Computed values

Within r2SCAN+rVV10, the reaction Na-O + NH3 → Na-NH2 + H-O of one molecule with one Na-O bond in amorphous phase of Na2Si2O5 (at one 2.28 Å bond picked as typical, with the attacked Na bonded to 5 O, and the leaving O to 1 Si and 3 Na at angles of 86°, 99° and 134° to the bond, with the molecule beside it, before it reacts) (remark: a learned potential made the glass; other bonds change too) is found to have a Na–O distance for the scissile bond (attacked to departing atom) of 2.34 angstrom, a r(Na_attacked–N_molecule) of 3.42 angstrom, a N–H distance (N from the molecule, H the transferred atom) of 1.03 angstrom and a d(O_leaving–H_transferred) of 1.83 angstrom.